Simulation summary

An antimony dopant on a sulfur site (Sb<sub>S</sub>) (site 1 of 2) in a sheet of ZrS<sub>2</sub>Br<sub>2</sub> (25% Sb) was studied in hybrid DFT (HSE06) (remark: doubtful), where its ionization potential equals 5.96 eV.

an Ag<sub>2</sub>ZrCl<sub>6</sub>(0001) slab (R-3, no. 148) (17.5 Å film) was studied in hybrid DFT (HSE06), where its ionization potential equals 8.07 eV.

a CdSnZnO<sub>3</sub>(010) slab (P2<sub>1</sub>/m, no. 11) (8.8 Å film) was studied in PBEsol+U, where its ionization potential equals 5.23 eV.

Within DFT (r2SCAN), a BaPdO<sub>3</sub>(11-20) slab (P6<sub>3</sub>mc, no. 186) (11.3 Å film) is found to have an ionization potential of 4.96 eV.

a B<sub>5</sub>PAs<sub>3</sub>Sb(11-20) slab (R3m, no. 160) (6.8 Å film) was studied in DFT (PBEsol), where its ionization potential equals 5.19 eV.

The (110) surface of MgCd2Te3 (Cmc21) (4.5 Å film) was studied in GAM, where its ionization potential equals 5.59 eV.

a Hg<sub>3</sub>SeTe<sub>2</sub>(100) slab (I-4m2, no. 119) (4.5 Å film) was studied in HSE03, where its ionization potential equals 5.36 eV.

a Ca<sub>5</sub>S<sub>4</sub>Se(010) slab (C2/m, no. 12) (8.0 Å film) was studied in hybrid DFT (HSE06), where its ionization potential equals 5.08 eV.

Within hybrid DFT (HSE06), RbLi₂F₃ (100) (#139) (t_film = 9.6 Å) is found to have an ionization potential of 8.27 eV.

Within TASK, a MgCd<sub>2</sub>SSe<sub>2</sub>(010) slab (Cmc2<sub>1</sub>, no. 36) (3.6 Å film) is found to have an ionization potential of 6.04 eV.

Within DFT-LDA, a CdZn<sub>4</sub>S<sub>2</sub>Se<sub>3</sub>(11-20) slab (R3m, no. 160) (6.0 Å film) is found to have an ionization potential of 5.89 eV.

Within HISS, a sulfur dopant on a chlorine site (S<sub>Cl</sub>) in a sheet of WO<sub>2</sub>Cl<sub>2</sub> (25% S) (remark: doubtful) is found to have an ionization potential of 8.46 eV.

A (010)-cut slab of TlF (about 9 Å thick, with Cs for the outermost Tl) was studied in DFT (PBEsol), where its ionization potential equals 4.33 eV.

Within hybrid DFT (HSE06), the (11-20) surface of Ga2Al2NP3 (R3m) (7.3 Å film) is found to have an ionization potential of 5.99 eV.

Within DFT (r2SCAN), the (100) surface of K5H3F2 (C2/m) (11.1 Å film) is found to have an ionization potential of 2.98 eV.

Within HISS, the (10-10) surface of MgCdZnSe3 (P63mc) (10.8 Å film) is found to have an ionization potential of 6.60 eV.

Within hybrid DFT (HSE06), a LiBa<sub>2</sub>CuP<sub>2</sub>(11-20) slab (P-6m2, no. 187) (10.7 Å film) is found to have an ionization potential of 3.34 eV.

Within sX-LDA, the (11-20) surface of RbScGeBr6 (P312) (14.0 Å film) is found to have an ionization potential of 7.13 eV.

Within DFT (r2SCAN), a NaInSe<sub>2</sub>(11-20) slab (R-3m, no. 166) (9.9 Å film) is found to have an ionization potential of 5.16 eV.

a PbSnSSe(010) slab (P2<sub>1</sub>/m, no. 11) (6.3 Å film) was studied in TPSS, where its ionization potential equals 4.48 eV.

Within optPBE-vdW, a MgZn<sub>2</sub>Te<sub>3</sub>(010) slab (Cc, no. 9) (6.6 Å film) is found to have an ionization potential of 5.44 eV.

The (10-10) surface of MgZnSSe (P63mc) (10.4 Å film) was studied in DFT (PBEsol), where its ionization potential equals 5.74 eV.

An isolated sheet of SnBiSe (P3m1, no. 156) (1 layer) was studied in mTASK (remark: doubtful), where its ionization potential equals 2.62 eV.

Within DFT (PBEsol), a NH<sub>4</sub>At(110) slab (P-43m, no. 215) (6.2 Å film) is found to have an ionization potential of 5.00 eV.

Within mTASK, an isolated sheet of Cu<sub>2</sub>CrS<sub>4</sub> (P-42m, no. 111) (2 layers) is found to have an ionization potential of 5.51 eV.

Within r²SCAN+rVV10, a MgMn<sub>2</sub>F<sub>6</sub>(0001) slab (R-3, no. 148) (20.3 Å film) (remark: doubtful: the cell's symmetry or starting geometry may have kept it from a lower structure) is found to have an ionization potential of 6.66 eV.

The (100) surface of Mg2CdZn2Se5 (Imm2) (4.1 Å film) was studied in HISS, where its ionization potential equals 6.95 eV.

The (101) surface of Ga2Te5 (I4/m) (15.4 Å film) was studied in hybrid DFT (HSE06), where its ionization potential equals 5.58 eV.

a SrSbO<sub>2</sub>Cl(010) slab (P2<sub>1</sub>/m, no. 11) (12.5 Å film) was studied in DFT (PBEsol), where its ionization potential equals 5.28 eV.

Within BEEF-vdW, a RaBe<sub>2</sub>P<sub>2</sub>(100) slab (I4/mmm, no. 139) (9.4 Å film) is found to have an ionization potential of 4.12 eV.

Within DFT (PBEsol), a CdS(11-20) slab (R3m, no. 160) (8.2 Å film) is found to have an ionization potential of 6.10 eV. Experimentally, CdS (P63mc) has an ionisation energy of 7.21 eV.

a MgHgZnS<sub>3</sub>(010) slab (Imm2, no. 44) (4.0 Å film) was studied in DFT-LDA, where its ionization potential equals 6.14 eV.